scalar-relativistic CCSD(T) run on fluorine–sodium neutral-atom pair in isolation, lowest electronic state found, classical scattering by the repulsive part of the potential, by centre-of-mass energy (remark: not checked against measurements) finished: momentum transfer cross-section σmt at a collision energy of 100 eV = 1.89 Å², momentum transfer cross-section σmt at a collision energy of 300 eV = 0.931 Å², momentum transfer cross-section σmt at a collision energy of 1000 eV = 0.407 Å², momentum transfer cross-section σmt at a collision energy of 3000 eV = 0.156 Å²
r²SCAN run on a-InGaZnO4 (cooling rate 270 K/ps), O atom (bonded to 1 In, 2 Ga and 1 Zn; 2.98 Å from the defect) at an O vacancy holding one H (charge -1; as H on metal; the missing O was bonded to 2 In and 1 Ga; nearest metals In at 1.8 Å, Ga at 2.1 Å, In at 2.4 Å, In at 3.5 Å and Ga at 3.5 Å) (remark: not checked against measurements; a learned potential made the glass; it may ionize in a larger cell; metals trap two of the electrons, and in HSE06 such forms are almost never as stable as charge +1; without the cell's charged background, about 0.2 eV higher per unit of positive charge; with the core hole its sign may differ) finished: initial-state O 1s binding energy relative to the average for oxygen in the defect-free film = 0.03 eV, initial-state O 1s core-level binding energy shift relative to the same atom in the defect-free structure = -0.11 eV
r²SCAN+rVV10 run on La- and Ta-codoped o-HfO2 (Pca2₁), La at 12.5% and Ta at 12.5% of the cation sublattice, stress-free, one quasi-random Hf24La4Ta4O64 cell, uniform polarization reversal with oxygen crossing the cation planes, through Pbcm (remark: the polar phase is strongly distorted) finished: mean anion displacement between the two polarization states, relative to the cations = 0.834 Å, average dynamical charge per anion along the switching path = -2.02 e
rev-vdW-DF2 run on Al(CH3)2Cl(a) → Al(CH3)2(a) + Cl(a) on the Al-terminated (110) face of Al3Ta (remark: the saddle is mainly another motion than the bond's breaking) finished: d(Al–Cl) at the transition state for the bond being cleaved = 3.89 Å, magnitude of the imaginary vibrational wavenumber at the saddle point, slab kept rigid = 68 1/cm, Q_ads^TS (Bader, net) = -0.94 e, zero-point energy contribution to the forward activation barrier = -0.03 eV
GGA-PBEsol run on perovskite SrTiO3:Ba (4 Ba_Sr per 8 f.u.), one quasi-random cell, (001) film at -1% biaxial strain, space group P42mc (remark: not checked against measurements; for one orientation of the dopants) finished: strain energy referenced to the fully relaxed, stress-free cell = 4.4 meV per formula unit, average biaxial stress (+ tensile, − compressive) = -1.6 GPa
r²SCAN+rVV10 run on α-cristobalite SiO2(101) with 4.9 single silanols per nm², etch step (*O)3Sn(OH) + HF(g) + H2O(g) → (*O)3SnF + H2O(g) + H2O(g) (HF replacing OH, with H2O as the proton's relay; Sn in place of the reacting Si atom), 1.63 nm² cell (remark: the saddle covers only a later part of the step) finished: Sn-F distance at the transition state (a bond that the reaction forms) = 1.92 Å, O-H distance at the transition state (a bond that the reaction forms, shorter of two) = 0.96 Å, O-H distance at the transition state (a bond that the reaction forms, longer of two) = 0.97 Å, fluorine–hydrogen separation in the transition state for the bond that breaks = 1.95 Å, oxygen–hydrogen separation in the transition state for the bond that breaks = 2.82 Å, tin–oxygen separation in the transition state for the bond that breaks = 3.40 Å
rev-vdW-DF2 run on AlCl3 on the bare nickel (111) surface, coverage 1.20 per nm², intact (remark: the same calculation in r2SCAN+rVV10 missed its lab check; at best metastable, as a reacted form is lower in r2SCAN+rVV10) finished: adsorption energy relative to ½ Al2Cl6 = -1.20 eV
LDA run on anatase TiO2 supercell of 12 formula units with 2 Ti replaced by Lu and 1 O vacancy, lowest arrangement found, stress-free, space group P1, the ideal anatase cell's axes a ≤ b, single domain at 0 K and fixed strain (remark: the same calculation in r2SCAN+rVV10 missed its lab check) finished: mean static relative permittivity = 33.4, total (electronic + ionic) dielectric constant along a = 42.8, static dielectric constant along b = 36.6, c-axis static κ = 20.8
harmonic transition-state theory on optB88-vdW//rev-vdW-DF2 run on reaction Mo((CH3)3CN)(N(CH3)2)2* → Mo((CH3)3CN)(N(CH3)2)* + N(CH3)2* on Mo(321) (remark: the same calculation in rev-vdW-DF2 missed its lab check on barriers; a ligand is bound by another atom than usual) finished: log10 of the reverse rate coefficient in s⁻¹ per surface site at 300 °C, for unit coverages of the reacting species = -0.9
HSE06 ΔSCF on r²SCAN+rVV10 geometries run on clean (100) surface of silicon with p(2×2) ordering of buckled dimers, C atom (bonded to 3 H and C) of intact adsorbed EtSH, coverage 0.85 per nm² (remark: not checked against measurements; at best metastable, as a reacted form is lower) finished: C 1s CLS (reference: C bonded to 3 H and C in gas-phase C2H5SH) = -0.40 eV
a collision-limit estimate on ωB97M(2)//PBE0-D3(BJ) run on gas-phase reaction Zr(OtBu)4 → Zr(OtBu)3 + OtBu (remark: not checked against measurements) finished: upper limit of log10 k∞ (k∞ in s⁻¹) at 200 °C = -34.0, upper limit of log10 k∞ (k∞ in s⁻¹) at 300 °C = -24.6, upper limit of log10 k∞ (k∞ in s⁻¹) at 400 °C = -17.9
r²SCAN+rVV10 run on one Rh atom on free-standing pristine graphene (remark: not checked against measurements; assumes that the spin changes freely) finished: out-of-plane migration barrier through the layer from the landing site = 8.46 eV
PW6B95-D3(BJ)//ωB97X-D3(BJ) run on protolytic elimination of CH3CHCH2 from Rh(CH2CHCH2)(CO)2 + N2H4 to form Rh(NH2NH)(CO)2 in the gas phase (remark: the same calculation in ωB97M-V missed its lab check on transition metals' reaction enthalpies) finished: ΔHr(T = 298 K) = 19.5 kJ/mol
HISS run on zinc-blende aluminium arsenide, Co atom occupying an Al lattice site (CoAl), net spin 2 μB at charge 0 and 3 μB at charge -1 (remark: this method missed its lab check) finished: (0/-1) acceptor level above the valence band = 0.29 eV, (0/-1) acceptor level below the conduction band = 2.09 eV
r²SCAN run on wurtzite AlN with Yb on 4.17% of the cation sites, stress-free, one quasi-random Al46Yb2N48 cell finished: stiffened longitudinal acoustic velocity along c = 10.23 km/s
r²SCAN+rVV10 run on polar Pca2₁ phase of ZrO2 with 3.12 cat.% Mg and compensating vacancies on 1.56% of O sites, clamped to the polar phase's (111) plane at -3% biaxial strain, in its own lowest orientation, one quasi-random Zr31MgO63 cell finished: average volume per cation = 32.81 Å^3, average biaxial film stress σf (compressive negative) = -11.8 GPa
rev-vdW-DF2//r²SCAN+rVV10 run on a-HfO2 with an OH site density of 6.7 sites/nm², tetrakis(dimethylamido)hafnium adsorbed on a full inhibitor layer of trimethoxy(propyl)silane (bound by Si(nPr)(OMe)3 + H* → SiC5H13O2* + CH4O; 2.5 per nm²), less one molecule per cell,, 1.19 nm² cell (remark: not checked against measurements; one patch of a glass that a learned potential made) finished: E_ads of the molecule (negative = bound) = -0.79 eV
r²SCAN-D4/SMD//B3LYP-D4 run on reaction of the OH⁻ anion with Si(OSiH3)F2–OSiH3 (model compound for SiO2) that cleaves the Si–O linkage in water, 3 further explicit waters, etchant at 1 mol/L, associative path (remark: this method missed its lab check) finished: Gibbs free energy of activation ΔG‡ at 25 °C for the greatest climb from the reactants or any previously reached minimum = 56.9 kJ/mol, per-bond log10 TST rate (rate in s⁻¹) for 1 M etchant at T = 25 °C = 2.8
r²SCAN run on P6_3mc ZnO with a substitutional In_Zn concentration of 8.8×10²⁰ cm⁻³ (2.08% of Zn sites), periodic array of neutral dopants, at the undoped r2SCAN lattice, no spin-orbit coupling (remark: not checked against measurements) finished: EF − EC = 1.040 eV
optB88-vdW on rev-vdW-DF2 geometries run on clean ruthenium (0001) surface, ordered monolayer of the phosphonic acid C8H19O3P (R-PO(OH)2 → RPO3* + H2, R = octyl), 3.17 molecules per nm², 1 per cell (remark: not checked against measurements) finished: ΔE_rxn per molecule (vs uncoated surface + gas, negative if favourable) = -2.68 eV
HSE run on cubic carbon (C) in Fd-3m, Pb at a substitutional site (PbC) finished: most positive thermodynamically stable charge state = 1 e, lower limit of the stable charge states = 0.00 e
r²SCAN on r²SCAN+rVV10 geometries run on pristine TiN (100) facet, C atom (in C4F5; bonded to 2 C and F) of reacted hexafluorobutadiene (split into C4F5 (on Ti) and F (on Ti)), coverage 0.86 per nm² (remark: other products may be lower) finished: Bader effective charge of carbon in the ground state = 0.51 e, QTAIM charge of C in the presence of the core hole, including the hole's charge = -0.66 e, increase in the adsorbate's Bader electron population with the core hole (an overestimate of the charge transfer) = 0.71
transition-state theory on optB88-vdW//r²SCAN+rVV10 run on a-Ta2O5 with an OH site density of 4.7 sites/nm², HfCl4 adsorbed on a full inhibitor layer of (dimethylamino)trimethylsilane (bound by SiMe3(NMe2) + H* → SiC3H9* + C2H7N; 3.9 per nm²), less one molecule per cell,, 1.27 nm² cell, gas at 10 Pa (remark: not checked against measurements; one patch of a glass that a learned potential made; the slab has a lower form; with estimated vibrations) finished: base-10 logarithm of the equilibrium fractional coverage of the intact adsorbate at 250 °C, without reactions = -5.7
HSE run on tetragonal ZrO2 in P42/nmc with Gd at 6.25% and Ge at 3.12% of the cation sites and O vacancies at 1.56% of the O sites for charge neutrality, stress-free, one quasi-random Zr29Gd2GeO63 cell (remark: not checked against measurements; 4f levels left out) finished: calculated band gap Eg (counting any defect levels) = 5.72 eV